Calculated properties

Formula; System; Functional; Remark; Result
a-Ga-Zn-O (cation ratio Ga:Zn = 1:1); "H atom (neighbours Zn at 1.73 Å (which has 4 O), Zn at 2.00 Å (4 O); nearest O at 2.56 and 2.62 Å) with the most spin in its sphere at interstitial H (charge 0; as H on metal; nearest metals Zn at 1.7 Å, Zn at 2.0 Å, Ga at 3.0 Å, Ga at 3.1 Å and Ga at 3.1 Å)"; HSE06 on r²SCAN geometries; "a learned potential made the glass; this form is never the stable one in HSE06"; net s spin on the atom (in its PAW sphere) 0.242 electrons
amorphous InGaZnO_x (In/Ga/Zn molar ratio 3/1/2); "In atom (neighbours O at 2.14, 2.16, 2.18, 2.30, 2.39 and 2.54 Å; nearest metal In at 3.04 Å; 4.88 Å from the defect) at an O vacancy (charge +1; the missing O was bonded to 3 In and 1 Ga; nearest metals In at 2.0 Å, In at 2.2 Å, In at 2.3 Å, Ga at 2.9 Å and Zn at 3.2 Å)"; HSE06 on r²SCAN geometries; "a learned potential made the glass; this form is never the stable one in HSE06"; "net s spin on the atom (in its PAW sphere) 0.002 electrons; net p spin on the atom (in its PAW sphere) 0.000 electrons; net d spin on the atom (in its PAW sphere) 0.000 electrons"